Task: estimate the PBE+D3(BJ) result for BiTe [P3̄m1, no. 164] (+3% shear strain between [0001] and [1-100]).
Answer: average nearest-neighbour interatomic distance 3.081 angstrom, shortest Bi nearest-neighbour distance 3.050 angstrom and maximum first-shell bond length around bismuth 3.260 angstrom

Task: estimate the DFT-PBE result for InGaP₂ [P3m1, no. 156] (+4.5% biaxial strain in the (0001) plane, other dimensions held).
Answer: average nearest-neighbour interatomic distance 2.507 angstrom, shortest In nearest-neighbour distance 2.598 angstrom and maximum first-shell bond length around indium 2.620 angstrom

Q: What does DFT-PBEsol give for KLiTa₂O₆ [R3, no. 146] (+1.5% biaxial strain in the (0001) plane, other dimensions held)?
A: The average nearest-neighbour interatomic distance is 2.023 angstrom and the shortest O nearest-neighbour distance is 1.912 angstrom.

Q: What does DFT-r2SCAN give for InAlSb₂ [Amm2, no. 38] (+3% shear strain between [100] and [010])?
A: The average nearest-neighbour interatomic distance is 2.858 angstrom, the shortest In nearest-neighbour distance is 2.874 angstrom and the maximum first-shell bond length around indium is 3.299 angstrom.

Q: What does DFT-PBEsol give for InScO₃ [P6₃/mmc, no. 194] (+1% biaxial strain in the (0001) plane, other dimensions held)?
A: The average nearest-neighbour interatomic distance is 2.092 angstrom, the shortest In nearest-neighbour distance is 2.241 angstrom and the maximum first-shell bond length around indium is 2.241 angstrom.

Task: estimate the DFT-r2SCAN result for Ba₂ZrTiO₆ [P4/mmm, no. 123] (+2% biaxial strain in the (110) plane, other dimensions held).
Answer: average nearest-neighbour interatomic distance 2.214 angstrom, shortest Ti nearest-neighbour distance 1.977 angstrom and maximum first-shell bond length around titanium 2.105 angstrom

Task: estimate the DFT-PBE result for calcite-type MnCO₃ (-3% biaxial strain in the (0001) plane, other dimensions held).
Answer: average nearest-neighbour interatomic distance 1.465 angstrom, shortest C nearest-neighbour distance 1.294 angstrom and maximum first-shell bond length around carbon 1.294 angstrom

Task: estimate the DFT-PBE result for a sheet of Si3C5 (-0.8% biaxial strain in its plane).
Answer: average nearest-neighbour interatomic distance 1.585 angstrom, thickness d from the bottommost to the topmost atom 3.236 angstrom, shortest C nearest-neighbour distance 1.371 angstrom and maximum first-shell bond length around carbon 1.712 angstrom

Q: What does DFT-PBE give for In3AlAs4 [Pmm2] (on the lattice of In3AlP4)?
A: The average nearest-neighbour interatomic distance is 2.484 angstrom and the mean bond length between the As site and its 4 nearest neighbours is 2.531 angstrom.

Task: estimate the DFT-PBEsol result for Cd₅HgS₃Se₃ [Cm, no. 8] (+3% biaxial strain in the (001) plane, other dimensions held).
Answer: average nearest-neighbour interatomic distance 2.606 angstrom, shortest Se nearest-neighbour distance 2.661 angstrom and maximum first-shell bond length around selenium 2.696 angstrom

Q: What does DFT-PBEsol give for Cu₃S₂Se [P6̄m2, no. 187] (+2.4% uniaxial strain along [0001], other dimensions held)?
A: The average nearest-neighbour interatomic distance is 2.253 angstrom, the shortest S nearest-neighbour distance is 2.190 angstrom and the maximum first-shell bond length around sulfur is 2.357 angstrom.

Task: estimate the DFT-r2SCAN result for In₂GaAlO₆ [Cm, no. 8] (+2% biaxial strain in the (001) plane, other dimensions held).
Answer: average nearest-neighbour interatomic distance 1.959 angstrom, shortest In nearest-neighbour distance 2.018 angstrom and maximum first-shell bond length around indium 2.317 angstrom

Q: What does DFT-PBEsol give for GdBrCl₂ [Pm, no. 6] (on the lattice of LaBrCl2)?
A: The average nearest-neighbour interatomic distance is 2.911 angstrom and the mean bond length between the Gd site and its 9 nearest neighbours is 2.945 angstrom.

Q: What does DFT-PBEsol give for CdSnO₃ [R32, no. 155] (+1.6% biaxial strain in the (11-20) plane, other dimensions held)?
A: The average nearest-neighbour interatomic distance is 2.130 angstrom, the shortest Sn nearest-neighbour distance is 2.082 angstrom and the maximum first-shell bond length around tin is 2.151 angstrom.

Q: What does DFT-PBEsol give for monoclinic Cu₂GeS₃ [Cc, no. 9] (+2% biaxial strain in the (001) plane, other dimensions held)?
A: The average nearest-neighbour interatomic distance is 2.268 angstrom, the shortest S nearest-neighbour distance is 2.244 angstrom and the maximum first-shell bond length around sulfur is 2.367 angstrom.

Q: What does DFT-r2SCAN give for AgReO4 [I41/a] (+3.6% biaxial strain in the (100) plane, other dimensions held)?
A: The average nearest-neighbour interatomic distance is 1.887 angstrom, the shortest Ag nearest-neighbour distance is 2.566 angstrom and the maximum first-shell bond length around silver is 2.717 angstrom.

Q: What does DFT-PBEsol give for GaAlP₂ [P4̄m2, no. 115] (+2.4% biaxial strain in the (110) plane, other dimensions held)?
A: The average nearest-neighbour interatomic distance is 2.399 angstrom, the shortest Al nearest-neighbour distance is 2.401 angstrom and the maximum first-shell bond length around aluminum is 2.401 angstrom.

Q: What does DFT-PBE give for PdCd [P6̄m2, no. 187] (on the lattice of AgCd)?
A: The average nearest-neighbour interatomic distance is 2.973 angstrom and the mean bond length between the Pd site and its 12 nearest neighbours is 3.027 angstrom.

Q: What does DFT-PBEsol give for CoFe [Cmmm, no. 65] (+1% uniaxial strain along [001], other dimensions held)?
A: The average nearest-neighbour interatomic distance is 2.425 angstrom, the shortest Fe nearest-neighbour distance is 2.425 angstrom and the maximum first-shell bond length around iron is 2.426 angstrom.

Task: estimate the DFT-PBE result for a 2D sheet of Cu₂Sb₂Se₅ (-2% biaxial strain in its plane).
Answer: average nearest-neighbour interatomic distance 2.674 angstrom, thickness d from the bottommost to the topmost atom 12.86 angstrom, shortest Cu nearest-neighbour distance 2.595 angstrom and maximum first-shell bond length around copper 2.634 angstrom

Task: estimate the DFT-PBEsol result for GeSi₄C₅ [P3m1, no. 156] (on the lattice of SnSi4C5).
Answer: average nearest-neighbour interatomic distance 1.938 angstrom and mean bond length between the Ge site and its 4 nearest neighbours 1.989 angstrom

Task: estimate the DFT-PBE result for Pb₃HfNb₂O₉ [P4/mmm, no. 123] (on the lattice of Pb3HfTi2O9).
Answer: average nearest-neighbour interatomic distance 2.174 angstrom and mean bond length between the Nb site and its 6 nearest neighbours 2.012 angstrom

Q: What does DFT-PBEsol give for a 2D sheet of WReO₆?
A: The average nearest-neighbour interatomic distance is 1.810 angstrom, the thickness d from the bottommost to the topmost atom is 6.275 angstrom, the lattice parameter a is 3.744 angstrom, the lattice parameter b is 3.766 angstrom and the mean bond length between the Re site and its 5 nearest neighbours is 1.866 angstrom.

Q: What does DFT (LDA) give for YScAl₂N₄ [P2/m, no. 10] (-1.5% biaxial strain in the (001) plane, other dimensions held)?
A: The average nearest-neighbour interatomic distance is 2.104 angstrom, the shortest N nearest-neighbour distance is 2.052 angstrom and the maximum first-shell bond length around nitrogen is 2.264 angstrom.